| crystal | space group | case | functional | remark | result |
|---|---|---|---|---|---|
| ZrSi$_2$ (zirconium disilicide) | Cmcm, No. 63 | (021) slab, outer planes as cut: Si/Si/Zr/Zr at depths of 0.0/0.4/1.0/1.3 Å, axes: 3.7 × 14.8 × 3.7 Å | optB88-vdW//rev-vdW-DF2 | not checked against measurements | specific surface energy 1.50 J/m2 |
| gas-phase dissociative electron attachment e⁻ + SnH2(NMe3) → SnH2⁻ + NMe3 | - | - | B2GP-PLYP-D3(BJ)//ωB97X-D3(BJ) | not checked against measurements | thermodynamic threshold (T = 0 K) -0.01 eV |
| bare W(110) | - | reaction C2H5O* + H2O → EtOH + OH* at a full inhibitor layer of ethanol (bound by EtOH → C2H5O* + ½ H2; 6.7 per nm²), 1.48 nm² cell | r2SCAN+rVV10 | this method missed its lab check on layers' densities and losses | TS energy relative to separated reactants -0.53 eV; reaction energy from the separated reactants to the separated products -0.55 eV |
| decomposition H$_2$O* → OH* + H* over Si-terminated PtSi(011), indexed with b < a < c | - | - | RPBE//rev-vdW-DF2 | - | activation barrier relative to the adsorbed reactant 0.36 eV; transition-state energy referenced to the vapor-phase reactant 0.20 eV |
| the gas-phase dissociative ionization e⁻ + Zn(nPr) → Zn + nPr⁺ (rearranged) + 2 e⁻ | - | - | PBE0-D3(BJ)//ωB97X-D3(BJ) | not checked against measurements | thermodynamic threshold (T = 0 K) 7.71 eV |
| gaseous diborane (B2H6) | - | B atom (bonded to 4 H and B; one of 2 alike), isolated molecule | PBEsol ΔSCF on r2SCAN+rVV10 geometries | - | B 1s photoelectron peak position on a vacuum-referenced binding-energy scale calibrated with one experimental line 197.01 eV; B 1s binding energy shift relative to B bonded to 3 Cl in gas-phase BCl$_3$ -2.97 eV |
| a-Al$_2$O$_3$ slab with 7.2 surface OH per nm² | - | reaction O-H* + InCp → O-In* + CpH (InCp = (cyclopentadienyl)indium), slab cell with a surface area of 1.11 nm² | r2SCAN+rVV10 | one patch of a glass that a learned potential made; the slab has a lower form | Bader net atomic charge of the reacting O at the saddle point -1.56 e; Bader net atomic charge of the reacting H at the saddle point 0.45 e; Bader net atomic charge of the reacting In at the saddle point 0.70 e |
| a-HfO$_2$ slab with 6.7 surface OH per nm² | - | reaction O-H* + Hf(NMe2)4 → O-Hf(NMe2)3* + HNMe2 (Hf(NMe2)4 = tetrakis(dimethylamido)hafnium) at a full inhibitor layer of methanethiol (bound by MeSH + OH* → CH3S* + H2O; 3.3 per nm²), less one molecule per cell,, slab cell with a surface area of 1.19 nm² | r2SCAN+rVV10 | one patch of a glass that a learned potential made | reacting H–N bond distance at the saddle point 1.37 Å; reacting Hf–O bond distance at the saddle point 3.83 Å; reacting O–H bond distance at the saddle point 1.16 Å; reacting Hf–N bond distance at the saddle point 2.17 Å |
| TiO$_2$:Pb (rutile, 2 Pb_Ti + 2 V_O in 8 f.u.) | - | space group Cm, lowest-energy configuration sampled, fully relaxed at zero pressure, a ≤ b in the parent rutile frame | r2SCAN+rVV10 | not checked against measurements; the rutile cell is probably only metastable; the rutile cell is partly reconstructed; undoped rutile TiO2 comes out much too soft; includes local shifts around the defects | avg. Ti polar shift ∥ a 0.018 Å; avg. Ti polar shift ∥ b 0.018 Å; c component of the average Ti polar displacement 0.096 Å |
| bare Ru(0001) | - | F atom (bonded to 3 Ru of the surface; one of 2 alike) of reacted F2 (split into 2 × F (on Ru)), coverage 0.99 per nm² | r2SCAN ΔSCF on r2SCAN+rVV10 geometries | not checked against measurements; other products may be lower | F 1s XPS chemical shift referenced to F bonded to F in gas-phase F$_2$, with the work function of the surface without adsorbate added -8.55 eV; F 1s core-level shift in the initial-state approximation (referenced to F bonded to F in gas-phase F$_2$, with the pre-adsorption work function added) -3.21 eV; screening contribution to the F 1s binding energy shift vs. F bonded to F in gaseous F$_2$ (adsorbate-free surface work function added) -5.34 eV |
| gaseous SeBr3⁺ | - | cation of: selenium tribromide | ωB97M-V//ωB97X-D3(BJ) | - | spin multiplicity of the lowest electronic state 1 |
| amorphous form of InGaZnO$_4$ | - | O atom (of a hydroxyl; neighbours Zn at 2.05 Å (which has 4 O), Zn at 2.09 Å (5 O), In at 2.28 Å (6 O); H at 0.971 Å; 0.97 Å from the defect) at interstitial H (charge +1; as a hydroxyl; nearest metals Zn at 2.3 Å, Zn at 2.3 Å, Zn at 2.5 Å, In at 2.6 Å and Ga at 2.9 Å), 1 eV broadening, energies calibrated against the measured ZnO peak | r2SCAN with half a core hole | not checked against measurements; a learned potential made the glass | absorption cross-section at the only O K-edge peak 1.73 Mb |